DFT results

1. Sr₂AuGa₃Ge₄ (P4̄m2): DFT (r2SCAN) Ga–Ge nearest-neighbor distance 2.51 Å, Au–Ge nearest-neighbor distance 2.66 Å, Sr–Au nearest-neighbor distance 3.39 Å
2. ZrAlSb₂ (Amm2): DFT (r2SCAN) ⟨V_Bader⟩(Zr) 16.0 Å3, ⟨V_Bader⟩(Al) 12.7 Å3, ⟨V_Bader⟩(Sb) 31.6 Å3
3. Fr₂ZrBr₆ (Fm3̄m): hybrid DFT (HSE06) calculated Eg (direct) 3.92 eV, bandgap calculated with spin–orbit coupling (SOC) 3.79 eV, calculated minimum direct band gap with spin-orbit coupling 3.83 eV
4. RbAuF₆ (R3̄): DFT (r2SCAN) elastic stiffness constant C11 36.2 GPa, elastic stiffness constant C12 11.5 GPa, elastic stiffness constant C13 6.7 GPa, elastic stiffness constant C33 41.7 GPa, elastic stiffness constant C44 5.2 GPa, elastic stiffness constant C14 0.7 GPa
5. NaGa(CO₃)₂ (R3̄): DFT (r2SCAN) density of states effective mass for electrons 0.97 mₑ, electron effective density of states (Nc) at 300 K 2.4e+19 cm⁻³, splitting between the lowest and second-lowest conduction bands 1.41 eV, mh* 5.9 mₑ, m*_DOS,h 29 mₑ, VB effective density of states at 300 K 3.9e+21 cm⁻³
6. CaAu₉Al₂ (I4₁/amd): DFT (r2SCAN) total DOS at the Fermi energy calculated with SOC 0.33 per eV per atom
7. CsBiCl₁₄ (P1): r²SCAN+rVV10 principal EFG component Vzz at the Cs site 3.31 ×10²¹ V/m², asymmetry parameter of the electric field gradient at Cs 0.37, Cs quadrupolar coupling constant CQ (absolute value) 0.275 MHz, highest NQR transition frequency for Cs 0.058 MHz, principal EFG component Vzz at the Bi site -26.4 ×10²¹ V/m², asymmetry parameter of the electric field gradient at Bi 0.77
8. MgPd2As (Pnma): DFT (r2SCAN) principal EFG component Vzz at the Mg site 0.96 ×10²¹ V/m², asymmetry parameter of the electric field gradient at Mg 0.47, Mg quadrupolar coupling constant CQ (absolute value) 4.60 MHz, highest NQR transition frequency for Mg 1.33 MHz, principal EFG component Vzz at the As site 7.86 ×10²¹ V/m², asymmetry parameter of the electric field gradient at As 0.98
9. Ca₃Tb₂PuN₆ (C2/m): DFT (r2SCAN) volume 14.8 Å³ per atom
10. LaAg₄Zn (F4̄3m): DFT (r2SCAN) DOS at the Fermi level 0.51 per eV per atom
11. RbSrHgBi (F4̄3m): r²SCAN+rVV10 shifted to the HSE06 gap long-wavelength refractive index 4.03, high-frequency dielectric constant 16.2, n(589 nm) 3.59, direct-transition absorption onset at α = 1 × 10⁴ cm⁻¹ 1.28 eV, calculated onset energy in excess of the band gap Eg 0.11 eV, direct-transition absorption onset at α = 10 × 10⁴ cm⁻¹ 1.34 eV
12. BaPdAgSn₂ (I4̄m2): DFT (r2SCAN) volume 26.0 Å³ per atom
13. BiPt₂O₆ (P3̄1m): DFT (r2SCAN) bulk elastic modulus 146 GPa
14. MgAu₂Zn (P4/mmm): DFT (r2SCAN) Au–Zn nearest-neighbor distance 2.74 Å, Mg–Au nearest-neighbor distance 2.82 Å
15. C₃H₁₄FGe₂InN₂O₇ (P1̄): r²SCAN+rVV10 modulus of rigidity (G) 14.5 GPa, tensile modulus 37.3 GPa, Poisson's ratio (μ) 0.28, crystallographic density Dx 2.83 g/cm3, K 25.1 GPa, universal anisotropy index A^U 2.1
16. Ga₄Sb₃As (I4̄2m): r²SCAN+rVV10 shifted to the HSE06 gap calculated onset energy in excess of the band gap Eg 0.07 eV, direct-transition absorption onset at α = 10 × 10⁴ cm⁻¹ 2.08 eV, linear absorption coefficient (direct transitions, 589 nm) 11 per μm, η_max of an ideal 0.5 μm thick solar cell (direct transitions only) 26.2 %
17. Tl₂CaThSe₄ (P2/m): r²SCAN + spin-orbit coupling spin-orbit-induced spin splitting in the valence band 0.00 meV, spin-splitting coefficient αVB 0.00 eV Å, spin splitting ΔCB 0.00 meV, conduction-band spin-splitting constant α 0.00 eV Å
18. In₄Br₇ (C2/c): r²SCAN+rVV10 shifted to the HSE06 gap direct-transition absorption onset at α = 1 × 10⁴ cm⁻¹ 2.94 eV, calculated onset energy in excess of the band gap Eg 0.11 eV, direct-transition absorption onset at α = 10 × 10⁴ cm⁻¹ 3.81 eV, linear absorption coefficient (direct transitions, 589 nm) 0.00 per μm, η_max of an ideal 0.5 μm thick solar cell (direct transitions only) 5.0 %
19. LaPdGe (P6̄m2): DFT (r2SCAN) interband imaginary permittivity ε″ at 3 eV 11, interband imaginary permittivity ε″ at 5 eV 7.9
20. Hf₂Pd₉Sb (P4/mmm): DFT (r2SCAN) enthalpy of formation -0.71 eV/atom
21. HfMo₂Be₉ (R3̄m): DFT (r2SCAN) reflectance (λ = 450 nm) 56 %, reflectance (λ = 550 nm) 58 %, reflectance (λ = 633 nm) 60 %, reflectance (λ = 650 nm) 60 %
22. Fr2NaAcF6 (Fm-3m): hybrid DFT (HSE06) calculated energy gap 7.75 eV
23. SrZnAsBr (R-3m): r²SCAN+rVV10 enthalpy of formation -1.37 eV/atom
24. TbCd₃ (P6₃/mmc): DFT (r2SCAN) DOS at the Fermi level 0.46 per eV per atom